Simulation summary

Compound; System; Method; Remark; Result
Ru(0001) surface with a 1/4 ML p(2×2) oxygen adlayer in hcp hollow sites; Pt atom (bonded to 4 C, and to 3 Ru of the surface) of intact adsorbed Pt(MeCp)Me3, adsorbed at a surface density of 0.99 × 10¹⁴ per cm²; r²SCAN ΔSCF on r²SCAN+rVV10 geometries; "not checked against measurements; partly dissociated, with a bond stretched by over 18%; less sure for a transition metal in a compound"; "core-level Pt 4f7/2 binding-energy shift (relative to Pt bonded to 8 C in gaseous Pt(MeCp)Me3, after adding the adsorbate-free surface's work function) -1.49 eV; initial-state part of the Pt 4f7/2 shift (relative to Pt bonded to 8 C in gaseous Pt(MeCp)Me3, after adding the adsorbate-free surface's work function) 1.38 eV; final-state (screening) part of the Pt 4f7/2 shift (relative to Pt bonded to 8 C in gaseous Pt(MeCp)Me3, after adding the adsorbate-free surface's work function) -2.87 eV"
bare Co(0001); Pt atom (bonded to 7 C) of intact adsorbed Pt(MeCp)Me3, coverage 1.19 per nm²; PBEsol ΔSCF on r²SCAN+rVV10 geometries; "not checked against measurements; at best metastable, as a reacted form is lower; a charge-transfer final state, so the main line may lie higher; less sure for a transition metal in a compound"; core-level Pt 4f7/2 binding-energy shift (relative to Pt bonded to 8 C in gaseous Pt(MeCp)Me3, after adding the adsorbate-free surface's work function) -0.51 eV